DFT results

* Mo(110) with no preadsorbed species, band of the antisymmetric deformation of CH3 bonded to C (4 modes per cell) at the reacting site after the step AlMe2(OiPr) → AlMe(OiPr)* + Me*, 1.1 nm² cell: rev-vdW-DF2 (remark: such values missed their lab check in r2SCAN+rVV10; the product may have lower forms) intensity-weighted band centre (harmonic) 1428 cm^-1
* amorphous SiO2 with 4.1 OH per nm², band of the O-H stretch of hydrogen-bonded OH bonded to Si (the higher in wavenumber of 2 such; one mode per cell) at the reacting site before the step (O)2Hf(NEtMe)2* + H2O → (O)2Hf(NEtMe)(OH)* + HNEtMe (earlier: Hf(NEtMe)4 binds at O-H and loses NEtMe as HNEtMe, then the grafted group loses NEtMe as HNEtMe to another O-H), 1.5 nm² cell: r2SCAN+rVV10 (remark: such values missed their lab check in r2SCAN+rVV10; one small patch, and a learned potential made the glass) band position (harmonic approximation) 3593 cm^-1, vibrational wavenumber in the harmonic approximation with hydrogen exchanged for deuterium 2621 cm^-1
* Ta(110) with no preadsorbed species, band of the bend of CH bonded to two C and two Ta (mixed with the C-C stretch of CH bonded to two C and two Ta; the 6th highest in wavenumber of 9 such; 3 modes per cell) at the reacting site after the step RuCp2 → Ru(C5H5)* + C5H5*, 1.2 nm² cell: r2SCAN+rVV10 (remark: such values missed their lab check in r2SCAN+rVV10; the product may have lower forms) intensity-weighted band centre (harmonic) 879 cm^-1, vibrational wavenumber in the harmonic approximation with hydrogen exchanged for deuterium 727 cm^-1
* amorphous HfO2 with 6.7 OH per nm², band of the O-H stretch of hydrogen-bonded OH bonded to two Hf (the lower in wavenumber of 2 such; one mode per cell) at the reacting site after the step O-H* + MoO2Cl2 → O-MoO2Cl* + HCl, 1.2 nm² cell: r2SCAN+rVV10 (remark: such values missed their lab check in r2SCAN+rVV10; one small patch, and a learned potential made the glass; the product may have lower forms) band position (harmonic approximation) 3585 cm^-1, vibrational wavenumber in the harmonic approximation with hydrogen exchanged for deuterium 2611 cm^-1
* cubic (zinc-blende) ZnS(110) with H₂S adsorbed two-thirds molecularly and one-third dissociatively as SH and H, at one molecule per surface Zn site, band of the S-H stretch of weakly hydrogen-bonded SH2 bonded to Zn (the higher in wavenumber of 2 such; one mode per cell) at the reacting site after the step S-H* + MoO2Cl2 → S-MoO2Cl* + HCl, 1.2 nm² cell: DFT-PBEsol (remark: the product may have lower forms) band position (harmonic approximation) 2346 cm^-1
* zinc telluride, chlorine atom occupying a tellurium lattice site paired with the hydrogen interstitial (Cl_Te–Hᵢ), charge 0, C2v symmetry, local vibrational mode: the 3rd highest of 4, a bend or wag of H across its bonds to Zn and Zn: PBEsol at r2SCAN's lattice harmonic wavenumber for a supercell of 64 lattice sites with single-k-point sampling 523 cm^-1
* bare Ru(0001), band of the symmetric Si-Cl stretch of Cl bonded to Ru and Si (mixed with the Ru-Si stretch of Si bonded to three Cl and Ru; one mode per cell) at the reacting site after the step SiCl4 → SiCl3* + Cl*, 1.0 nm² cell: DFT-PBEsol (remark: such values missed their lab check in r2SCAN+rVV10; the product may have lower forms) band position (harmonic approximation) 401 cm^-1
* zinc-blende GaAs in F-43m, As on Ga's site next to N on As's site, charge 0, C3v symmetry, local vibrational mode: the 2nd highest of 2: PBEsol at r2SCAN's lattice (remark: may lie within the host's longitudinal optical band) harmonic wavenumber for a supercell of 64 lattice sites with single-k-point sampling 292 cm^-1